Calculated properties

We ran r2SCAN on molybdenum-doped Ga2O3 in the α (R-3c) phase (Mo on 3.12% of Ga sites, 1.3×10²¹ Mo atoms per cm³) (non-SOC calculation, ordered array of neutral impurities, host at its undoped r2SCAN lattice constants) (remark: not checked against measurements) and found that its calculated average energy of the spin-majority Mo d gap state, referenced to the valence-band maximum is 2.80 eV, its calculated low-energy edge of the majority-spin molybdenum d level in the forbidden gap, referenced to the valence band top is 2.75 eV, its calculated E_top of the majority-spin Mo d gap level − E_VBM is 2.88 eV, its occupation of the majority-spin Mo d level in the band gap is 100 % and its Mo-projected weight of the spin-majority Mo d gap state is 79 %.